DFT results

Crystal & Space group & Case & Method & Remark & Density of states within about 0.4 eV of the Fermi level [states/eV per atom] \\
\hline
AgPd & P3m1 & 2/2 superlattice & revPBE & doubtful & 0.726 \\